Computed values

According to harmonic transition-state theory on r2SCAN+rVV10//rev-vdW-DF2, the elementary step CNH<sub>2</sub>* + * → NH<sub>2</sub>* + C* on Ru(10-15) (remark: the same calculation in rev-vdW-DF2 missed its lab check on barriers) has a decadic logarithm of the forward rate coefficient in s⁻¹ at 200 °C of 3.2, a decadic logarithm of the forward rate coefficient in s⁻¹ at 300 °C of 5.0, a decadic logarithm of the forward rate coefficient in s⁻¹ at 400 °C of 6.3 and a log10 of the site-normalized backward rate constant in s⁻¹ at unit coverages, 300 °C of -2.2.
According to harmonic transition-state theory on RPBE//rev-vdW-DF2, AlBr_ads + H_ads → Al_ads + HBr_ads on the (321) surface of molybdenum (remark: only an estimate, as no saddle converged) has a common logarithm of the rate constant of the forward reaction in s⁻¹ per site, at 200 °C and unit coverages of -11.6, a common logarithm of the rate constant of the forward reaction in s⁻¹ per site, at 300 °C and unit coverages of -7.2, a common logarithm of the rate constant of the forward reaction in s⁻¹ per site, at 400 °C and unit coverages of -4.1 and a log10 of the site-normalized backward rate constant in s⁻¹ at unit coverages, 300 °C of 12.7.
At the harmonic transition-state theory on rev-vdW-DF2 level, the reaction Rh(acac)(CO)2* → Rh(acac)(CO)* + CO* on Rh(111) precovered with 10.2 O per nm² (1.57 nm² cell, acac: acetylacetonate) (remark: this method missed its lab check on clean surfaces' barriers; DFT didn't follow the whole path; may be too fast, as any rise to the separated fragments isn't counted) shows a decadic logarithm of the forward rate coefficient in s⁻¹ at 200 °C of 9.1, a decadic logarithm of the forward rate coefficient in s⁻¹ at 300 °C of 9.7 and a decadic logarithm of the forward rate coefficient in s⁻¹ at 400 °C of 10.1.
According to harmonic transition-state theory on optB88-vdW//rev-vdW-DF2, the reaction cyclo[CH2CH2CH2CH2CH]* → cyclo[CH2CH2CH2CHCH]* + H* on Al/Co-terminated CoAl(110) (remark: the same calculation in rev-vdW-DF2 missed its lab check on barriers) has a decadic logarithm of the forward rate coefficient in s⁻¹ at 200 °C of 13.0, a decadic logarithm of the forward rate coefficient in s⁻¹ at 300 °C of 13.0, a decadic logarithm of the forward rate coefficient in s⁻¹ at 400 °C of 13.1 and a log10 of the site-normalized backward rate constant in s⁻¹ at unit coverages, 300 °C of 4.7.